First-principles data

At the DFT (PBEsol) level, triclinic Sn₂GeSi₁₁ (space group P1) shows a near-Fermi-level density of states (DOS, window half-width ≈ 0.4 eV) of 0.156 states/eV per atom.
At the HISS level, Bi substituting for Si (next to 4 Hf, 4 Nb and 1 Zr) in HfZrNb2Si2 (space group I4mm) (1 in 10) shows a near-Fermi-level density of states (DOS, window half-width ≈ 0.4 eV) of 0.328 states/eV per atom.